DFT results

Within hybrid DFT (HSE06), Sr2Ca2Mg2P2BiSb [Cm] is found to have a computed smallest direct gap of 1.423 eV.

Be$_2$Sn$_2$PAs$_3$ [C2, no. 5] was studied in DSH, where its computed smallest direct gap equals 1.579 eV.

BaCaPtO$_3$ [C2/m, no. 12] (in the BaSrPtO$_3$ lattice) was studied in r2SCAN+rVV10, where its computed smallest direct gap equals 1.338 eV.

ordered AlAs$_{0.25}$Sb$_{0.75}$ [P3m1, no. 156] was studied in hybrid DFT (HSE06), where its computed smallest direct gap equals 0.922 eV.